BiGa2Sb in No. 115 (P-4m2-ordered, unlike-pair fraction 33%) was studied in AM05 (remark: doubtful: it includes the strain energy of another functional's geometry), where its E_rel (reference: P-4m2 ordering, 17% unlike pairs) equals 0.689 meV atom⁻¹.